First-principles data

| compound | system | theory | remark | result |
|---|---|---|---|---|
| suspended 5-cation-layer-thick membrane cut parallel to the (011) plane of polar orthorhombic HfO2 (Pmn2_1) | indexed on a 3.4 × 5.1 × 3.8 Å cell, with 4 H2O taken up on each face per 43 Å² cell, faces named by its polarization as cut | PBEsol on r2SCAN+rVV10 geometries | the same calculation in r2SCAN+rVV10 missed its lab check; the film left that phase as it relaxed, and what it became depends on the search; rough, as the bare film leaves this phase | average adsorption energy E_ads per H2O molecule, referenced to the clean slab (negative if favourable) -1.109 eV |
| substrate-free Hf0.5Zr0.5O2 film 6 cation layers thick, cut parallel to the (001) plane of the tetragonal P42/nmc crystal | indexed on a 3.6 × 3.6 × 5.2 Å cell, Hf and Zr in alternate planes, with 3 H2O taken up on each face per 26 Å² cell | PBEsol on r2SCAN+rVV10 geometries | the same calculation in r2SCAN+rVV10 missed its lab check; the film left that phase as it relaxed, and what it became depends on the search | average adsorption energy E_ads per H2O molecule, referenced to the clean slab (negative if favourable) -1.099 eV |
| free-standing (001) slab of polar orthorhombic (Pca21) ZrO2 with 2 cation layers | polar axis c, with 2 H2O taken up on each face and 1 × (H⁺ taken off on the positive face and H⁺ added on the negative face) per 27 Å² cell | one-shot HSE06 on r2SCAN+rVV10 orbitals and geometries | not checked against measurements; rough, as the bare film leaves this phase | ΔE_ads per cell for H2O on the clean film (negative for exothermic adsorption) -4.182 eV |